First-principles data

Formula  System  Theory  Remark  Shortest bond from adsorbate I to surface Ta [Å]
atomic I adsorbed on Si-terminated TaSi2(10-12) precovered with 17.7 Ta per nm²  1.53 nm² cell  rev-vdW-DF2  the surface itself rearranges; the layer has a lower arrangement that the search missed  2.95